DFT (r2SCAN) gives the BaLaSi₂ (1 0 0) surface in Cmcm (slab thickness = 9.1 Å) a workfunction of 2.91 eV.

DFT (PBEsol) predicts that the tantalum diboride (1 0 0) surface in I4₁/amd (slab thickness = 6.4 Å) has a workfunction of 5.25 eV. As measured, TaB2 (P6/mmm) has a work function of 4.09 eV (298 K).

DFT (PBEsol) predicts that the Sn₂Si₇C (112̄0) surface in R3m (slab thickness = 5.8 Å) has a workfunction of 4.75 eV.

r²SCAN+SOC predicts that the TiIrZnGa (1 1 0) surface in F4̄3m (slab thickness = 12.9 Å) has a workfunction of 4.52 eV.

AM05 predicts that Ta substituting for Te in a sheet of TeSe₂ (site fraction 1/16) (remark: doubtful) has a workfunction of 4.80 eV.

DFT (PBEsol) gives the HfNb₂Si₂ (1 0 0) surface in P4/mbm (slab thickness = 3.4 Å) a workfunction of 4.29 eV.

DFT (r2SCAN) predicts that the Co₂AgCu₂Al₅ (0 1 0) surface in Cm (slab thickness = 6.0 Å) has a workfunction of 4.62 eV.

DFT (LDA) gives the AgTlO₂ (112̄0) surface in R3̄m (slab thickness = 12.0 Å) (remark: doubtful) a workfunction of 5.60 eV.